First-principles data

| compound | space group | system | method | basal-plane ρe-ph at 300 K [μΩ·cm] | phonon-limited resistivity along the c axis at 300 K [μΩ·cm] | electron-phonon coupling strength λ | electronic MFP λe (T = 300 K) [nm] |
|---|---|---|---|---|---|---|---|
| TiAs | P63/mmc | - | r²SCAN | 33.53 | 46.32 | 0.191 | 6.684 |
| TiNi2Al | P4/mmm, no. 123 | - | PBEsol | 65.85 | 47.85 | 1.192 | 2.549 |
| Ti3Si5 | P-62m, no. 189 | - | r²SCAN | 73.91 | 89.44 | 0.792 | 3.199 |
| SrAu2MgSn | I-4m2, no. 119 | lattice parameters set to SrAu2ZnSn values | r²SCAN | 22.00 | 24.10 | 0.447 | 6.954 |
| AlZrIn6 | P4/mmm, no. 123 | lattice parameters set to MgZrIn6 values | PBEsol | 40.06 | 18.57 | 0.463 | 7.124 |
| Mg2ScZrAu2Cu2 | P-4m2, no. 115 | lattice parameters set to Mg2ScZrAu2Ag2 values | PBEsol | 38.37 | 32.58 | 0.660 | 3.666 |
| LaNiGe | I4_1md, no. 109 | lattice parameters set to LaIrGe values | PBEsol | 111.6 | 181.1 | 0.840 | 2.235 |
| Y3Cu2Ag | P4/mmm, no. 123 | - | r²SCAN | 22.27 | 25.13 | 0.415 | 5.945 |
| HfNiAl5 | P4/mmm, no. 123 | - | r²SCAN | 13.44 | 29.47 | 0.327 | 10.26 |
| TiVN | P3m1, no. 156 | - | r²SCAN | 42.37 | 30.71 | 0.211 | 7.408 |
| MgRh5 | P-62m, no. 189 | lattice parameters set to MgCu5 values | r²SCAN | 21.12 | 13.73 | 0.194 | 8.502 |
| PtPd2 | P-3m1, no. 164 | - | r²SCAN | 10.39 | 10.47 | 0.406 | 6.825 |
| Ca3CuAl3Si2 | P-62m, no. 189 | - | r²SCAN | 45.50 | 50.95 | 0.292 | 10.67 |
| Hf2VNbN4 | P3m1, no. 156 | - | r²SCAN | 91.86 | 86.97 | 0.752 | 2.950 |
| RhPd | P4/mmm, no. 123 | - | PBEsol | 8.124 | 7.597 | 0.385 | 5.796 |
| MgZnAl | P-62m, no. 189 | - | r²SCAN | 8.784 | 7.152 | 0.354 | 14.48 |
| WPtCu | P4/nmm | - | r²SCAN | 9.743 | 23.46 | 0.290 | 13.23 |
| NiCo2SiGe | P-6m2, no. 187 | - | r²SCAN | 15.10 | 27.27 | 0.261 | 6.602 |
| ZrNiSi2 | P4/nmm, no. 129 | lattice parameters set to TiNiSi2 values | r²SCAN | 14.47 | 25.80 | 0.258 | 8.522 |
| Y3AuAl3Ge2 | P-62m, no. 189 | - | r²SCAN | 66.85 | 127.6 | 0.786 | 3.135 |
| LaRuCoAs2 | I-4m2 | on the lattice of SrRuCoAs2 | r²SCAN | 46.33 | 30.69 | 0.412 | 4.892 |
| Y3Au2Ga | P4/mmm, no. 123 | - | r²SCAN | 37.69 | 48.28 | 0.529 | 4.460 |
| Nb3Ti2Mo4 | P-3m1, no. 164 | lattice parameters set to Nb3W2Mo4 values | PBEsol | 30.19 | 30.72 | 0.752 | 2.983 |
| RuCoNiAl3 | P4mm | +2% biaxial strain in the (001) plane | r²SCAN | 9.356 | 9.797 | 0.149 | 22.47 |